Compound; Space group; System; Functional; Remark; Result
TiMn2Ga5; I4/mmm; -; DFT (PBEsol); -; "DOS near EF (about ±0.2 eV) 0.427 states/eV per atom; spin polarization ratio near the Fermi energy -2.94 %; maximum local spin moment 2.331 μB"
RuZr2N; Immm; at the lattice parameters of TiZr2N; rMS-RPBEl; -; "DOS near EF (about ±0.2 eV) 0.927 states/eV per atom; Fermi velocity averaged over the Fermi surface 2.505 10⁵ m/s"
BaCuSi; P63/mmc; -; DFT (PBEsol); -; "DOS near EF (about ±0.2 eV) 0.702 states/eV per atom; Voigt–Reuss–Hill shear modulus 22.58 GPa; E_Hill 59.66 GPa; C11 88.26 GPa; C12 51.11 GPa; C13 33.18 GPa"
AgZn5; Cmmm; uniaxial strain ε = -2.25% along [010]; MS0; -; DOS near EF (about ±0.2 eV) 0.295 states/eV per atom
PtCu6Ge; P-6m2; -; MS1; -; DOS near EF (about ±0.2 eV) 0.289 states/eV per atom
Nb4CN3; Cmmm; -; AM05; -; DOS near EF (about ±0.2 eV) 0.397 states/eV per atom
Ti3AuIn2; P4/mmm; -1.5% (001) biaxial strain; DFT (r2SCAN); -; "DOS near EF (about ±0.2 eV) 0.878 states/eV per atom; ⟨σ∥⟩ (tension positive) -2.353 GPa"
CoPtNi3Al3; Amm2; +1.5% (010) biaxial strain, out-of-plane dimension fixed; hybrid DFT (HSE06); -; "DOS near EF (about ±0.2 eV) 0.391 states/eV per atom; elastic strain energy 7.364 meV atom⁻¹; ⟨σ∥⟩ (tension positive) 6.196 GPa"
D1a MoNi4; -; +1% (110) biaxial strain; DFT (PBEsol); -; "DOS near EF (about ±0.2 eV) 1.046 states/eV per atom; elastic strain energy 2.409 meV atom⁻¹; ⟨σ∥⟩ (tension positive) 3.474 GPa"
Ti3Se2Te4; P-3m1; -; HSEsol+SOC; -; DOS near EF (about ±0.2 eV) 0.320 states/eV per atom
ThCr2Si2-type SmCo2P2; -; uniaxial strain ε = +1.6% along [001]; r²SCAN+SOC; doubtful: the cells may be in different spin or electronic states, so their differences needn't come from the stated change; "DOS near EF (about ±0.2 eV) 1.007 states/eV per atom; maximum local spin moment 5.206 μB; magnitude of the largest atomic orbital magnetic moment 0.734 μB"
Cd4SnTe5; I4/mmm; -; DFT (r2SCAN); -; DOS near EF (about ±0.2 eV) 0.231 states/eV per atom
Ba2PtNi3; R-3m; uniaxial strain ε = -1% along [0001]; DFT (r2SCAN); -; "DOS near EF (about ±0.2 eV) 0.445 states/eV per atom; elastic strain energy 0.405 meV atom⁻¹; uniaxial stress σ (positive in tension) -0.754 GPa"
TiMoPd4; C2/m; -; DFT-LDA; -; DOS near EF (about ±0.2 eV) 0.689 states/eV per atom
PdSn; Pnma; uniaxial strain ε = +1.5% along [100]; DFT (PBEsol); -; "DOS near EF (about ±0.2 eV) 0.241 states/eV per atom; elastic strain energy 0.917 meV atom⁻¹; uniaxial stress σ (positive in tension) 1.148 GPa"
OsRuRh8; P2/m; -; DFT (PBEsol); -; DOS near EF (about ±0.2 eV) 1.147 states/eV per atom
Sc2TiO; P6_3/mmc; -; WC; -; DOS near EF (about ±0.2 eV) 0.896 states/eV per atom
In4NAsBi2; P3m1; -; BEEF-vdW; -; DOS near EF (about ±0.2 eV) 0.326 states/eV per atom
Nb2Ru; P-3m1; -; DFT-LDA; -; DOS near EF (about ±0.2 eV) 0.497 states/eV per atom
Sc4Au3Cu; P4/mmm; -; DFT-LDA; -; DOS near EF (about ±0.2 eV) 0.797 states/eV per atom
Sr2WTiO6; C2/m; -; DFT-LDA; -; DOS near EF (about ±0.2 eV) 0.270 states/eV per atom
GaSb; P2/m; -; mBEEF; -; "DOS near EF (about ±0.2 eV) 0.433 states/eV per atom; Fermi velocity averaged over the Fermi surface 12.12 10⁵ m/s"
Si7C; Pm; pressure: 10 GPa; DFT (r2SCAN); -; DOS near EF (about ±0.2 eV) 0.067 states/eV per atom
Ag2Au6BiSb; C2; -; DFT (PBEsol); -; DOS near EF (about ±0.2 eV) 0.371 states/eV per atom